MACE-MPA-0 (machine-learned potential) run on Mg6S4TeSe (R3) finished: volume = 26 Å³ per atom